DFT results

At the HSE06@PBE level, Ge2Si [I4_1/amd] (+2% (001) biaxial strain) (remark: doubtful: a single step from semilocal orbitals may not be sound here) shows a calculated E_gap of 0.57 eV.